Substitutional Al on the Ge site (Al_Ge) (site 2 of 2) in a sheet of GeAsSe (on 1 of 8 sublattice sites) was studied in PBEsol, where its lattice parameter a equals 5.063 angstrom, its lattice constant b equals 10.11 angstrom, its height difference Δz between the highest and lowest atoms equals 3.591 angstrom, its average bond length at the dopant site (4 nearest neighbors) equals 2.444 angstrom and its ΔA_atom/A_atom equals -0.118 %. A neutral C vacancy (next to 3 Nb and 1 Si) in NbSiC2 (space group P63mc) (32-atom cell, from the pure elements) was studied in PBE, where its E_form equals 0.72 eV. Ge substituting for In (site 1 of 2) in InGaAs2 (space group P3m1) (1 in 8) was studied in r2SCAN, where its lattice parameter a equals 4.148 angstrom, its lattice constant c equals 13.65 angstrom, its average bond length at the dopant site (4 nearest neighbors) equals 2.502 angstrom and its ΔV_atom/V_atom equals -0.662 %. Substitutional Sb on the S site (Sb_S) (next to 4 Cd) in Cd5ZnS3Se3 (space group P3m1, #156) (on 1 of 9 sublattice sites) was studied in LDA, where its substitutional energy equals 2.56 eV. Within PBE, the (110) surface of β-brass (CuZn) (space group Pm-3m) (8.2 Å film) (remark: doubtful: it includes the strain energy of another functional's geometry) is found to have a specific surface energy of 1.43 J/m². A (001)-oriented surface of NiH (space group Fm-3m, #225) (9.3 Å thick film) was studied in PBEsol (remark: doubtful), where its near-Fermi-level density of states (DOS, window half-width ≈ 0.2 eV) equals 0.506 states/eV per atom. Within LDA, a (001)-oriented surface of CrB-type NiB (6.0 Å thick film) is found to have a WF of 5.47 eV. A neutral P vacancy (V_P) (next to 3 W) in WMoP2Cl2 (space group P3m1, #156) (24-atom cell, chemical potentials of the pure elements) was studied in PBE (remark: doubtful: it includes the strain energy of another functional's geometry), where its E_form equals 2.40 eV. A (11-20)-oriented surface of rhombohedral Al4C3 (space group R-3m, #166) (8.3 Å thick film) was studied in PBE+D3(BJ) (remark: doubtful: it includes the strain energy of another functional's geometry), where its specific surface energy equals 2.27 J/m². The (100) surface of IrCu5 (space group C2/m) (6.3 Å film) was studied in PBE, where its near-Fermi-level density of states (DOS, window half-width ≈ 0.2 eV) equals 0.623 states/eV per atom. Within LAK, a (100)-oriented surface of trirutile MgBi2O6 (9.7 Å thick film) (remark: doubtful: it includes the strain energy of another functional's geometry) is found to have a specific surface energy of 1.18 J/m². Within r²SCAN0, N substituting for S (site 2 of 2) in MoSeS (space group P-3m1) (1 in 12) (remark: doubtful: the moment doesn't fit the electron count, so bands are partly filled on this k-mesh) is found to have a calculated energy gap between occupied and unoccupied states of 0.000 eV, a net spin magnetization integrated over the cell of 0.778 Bohr magnetons and a maximum local spin moment of 0.171 Bohr magnetons.